First-principles data

According to GAM, the (11-20) surface of TaRuGe in P-6m2 (10.6 Å film) has a surface energy per unit area of 2.60 J m-2.

At the BEEF-vdW level, tellurium on the selenium site in Cu2PSe4 in I-42m (1/20 substitution) shows a near-Fermi-level density of states (DOS, window half-width ≈ 0.4 eV) of 0.640 states/eV per atom.

At the r2SCAN+D3(BJ)-ATM level, BaIrIn2 in Cmcm shows a near-Fermi-level density of states (DOS, window half-width ≈ 0.2 eV) of 0.462 states/eV per atom.

At the HSE06 level, the ZrTiN(010) surface in C2/m (d_slab = 7.9 Å) shows a calculated bandgap energy of 0.00 eV.

At the PBEsol level, the LiI(110) surface in Fm-3m (d_slab = 10.5 Å) shows a surface energy per unit area of 0.24 J m-2.

At the MACE-MPA-0 (machine-learned potential) level, neutral rhodium on the silicon site in IrRhCuSi in F-43m (relative to the pure elements, supercell of 32 atoms) shows a defect formation energy of 2.83 eV.

According to vdW-DF2, barium on the lanthanum site in LaGe2TaO8 in I-4 (1/4 substitution) has a calculated largest energy gap near the Fermi level of 2.692 eV and a calculated E_gap (HOMO-LUMO) of 0.000 eV.

According to rev-vdW-DF2, SnO in Pca2_1 has a ΔHf of -1.43 eV/atom. In the lab, SnO (P4/nmm) shows a formation enthalpy of -285.8 kJ/mol (298 K).

According to HSE06, germanium on the lead site (6-fold site) in shandite-type Pd3Pb2Se2 (1/8 substitution) (remark: doubtful: it includes the strain energy of another functional's geometry) has a substitutional energy of 0.96 eV.

According to HSE06, bromine on the selenium site (site 1 of 2) in Ge3Se2Te in P3m1 (1/8 substitution) has a calculated largest energy gap near the Fermi level of 0.641 eV and a calculated E_gap (HOMO-LUMO) of 0.000 eV.

At the r2SCAN level, MgCu9In2 in C2/m shows a near-Fermi-level density of states (DOS, window half-width ≈ 0.4 eV) of 0.361 states/eV per atom.

At the r2SCAN+rVV10 level, a neutral vacant yttrium site in Y2CoZn in Fm-3m (relative to the pure elements, supercell of 32 atoms) (remark: doubtful: the cells may be in different spin or electronic states, so their differences needn't come from the stated change) shows a defect formation energy of 3.07 eV.

According to r2SCAN+SOC, the Ru2IrSi3(101) surface in P4/mmm (d_slab = 5.6 Å) (remark: doubtful: it includes the strain energy of another functional's geometry) has a surface energy per unit area of 1.86 J m-2.

At the HSE12+SOC level, the (11-20) surface of CsHgBiF6 in P312 (6.2 Å film) shows a calculated bandgap energy of 6.09 eV.

According to SCAN+rVV10, selenium on the sulfur site (4-fold site) in AgAlS2 in P3m1 (x_Se = 25%) has a calculated largest energy gap near the Fermi level of 1.705 eV and a calculated E_gap (HOMO-LUMO) of 1.705 eV. Experimentally, undoped AgAlS2 (chalcopyrite, I-42d) has a band gap of 3.13 eV.

At the PET-OMat-S (machine-learned potential) level, neutral hafnium on the silicon site (site 1 of 8) in Hf2TiNbSi8 in Pm (relative to the pure elements, supercell of 24 atoms) shows a defect formation energy of 1.40 eV.

At the GAM level, the MgZrZn2(110) surface in Fm-3m (d_slab = 6.9 Å) (remark: doubtful: it includes the strain energy of another functional's geometry) shows a surface energy per unit area of 1.45 J m-2.

At the HSE06 level, the Co2AgCu(11-20) surface in R-3m (d_slab = 6.5 Å) shows a near-Fermi-level density of states (DOS, window half-width ≈ 0.2 eV) of 0.230 states/eV per atom, a spin polarization near EF of 11.46 % and a maximum local spin moment of 2.094 μB.

According to HISS, manganese on the magnesium site in MgCu2 in P6_3/mmc (1/12 substitution) has a near-Fermi-level density of states (DOS, window half-width ≈ 0.4 eV) of 0.276 states/eV per atom, a spin polarization near EF of -1.97 %, a total magnetic moment per cell of 4.907 μB and a maximum local spin moment of 4.711 μB.

According to r2SCAN+SOC, the YbPb(110) surface in P4/mmm (d_slab = 7.5 Å) (remark: doubtful) has a WF of 3.49 eV.

According to r2SCAN+D3(BJ), a neutral Se vacancy (site 2 of 4) in SnPt3S4Se4 in P3m1 (36-atom cell) has an average outward displacement of the defect's nearest neighbors of -0.044 Å and a maximum change in position of a host atom of 0.113 Å.

At the HSE06 level, the Fe2PdNi(100) surface in I4/mmm (d_slab = 3.6 Å) shows a net spin moment of 1.92 Bohr magnetons per atom.

According to LDA, Ag4Cu in I4/m (remark: doubtful: it includes the strain energy of another functional's geometry) has a ΔHf of 0.09 eV/atom.

According to PBEsol, the BeHg3S4(100) surface in I-42m (d_slab = 14.0 Å) has an EA of 5.67 eV.